r2SCAN+U run on clinopyroxene CaMnSi₂O₆ finished: average linear CTE at 1000 K = 10.6 10⁻⁶/K
r2SCAN+U run on 2H-CuFeO₂ finished: average linear CTE at 100 K = 1.7 10⁻⁶/K, average linear CTE at 200 K = 4.5 10⁻⁶/K, average linear CTE at room temperature = 6.1 10⁻⁶/K, average linear CTE at 400 K = 6.9 10⁻⁶/K, average linear CTE at 500 K = 7.3 10⁻⁶/K, average linear CTE at 700 K = 7.7 10⁻⁶/K
r2SCAN run on lakargiite (CaZrO₃) finished: average linear CTE at 100 K = 3.6 10⁻⁶/K, average linear CTE at 200 K = 6.9 10⁻⁶/K, average linear CTE at room temperature = 8.4 10⁻⁶/K, average linear CTE at 400 K = 9.1 10⁻⁶/K, average linear CTE at 500 K = 9.5 10⁻⁶/K, average linear CTE at 700 K = 9.8 10⁻⁶/K; vs experimental value: linear thermal expansion coefficient = 10.4 10⁻⁶/K
r2SCAN run on hexagonal HoPtSn (P6̄2m, No. 189) finished: average linear CTE at 100 K = 8.9 10⁻⁶/K, average linear CTE at 200 K = 10.5 10⁻⁶/K, average linear CTE at room temperature = 10.9 10⁻⁶/K, average linear CTE at 400 K = 11.0 10⁻⁶/K, average linear CTE at 500 K = 11.1 10⁻⁶/K, average linear CTE at 700 K = 11.2 10⁻⁶/K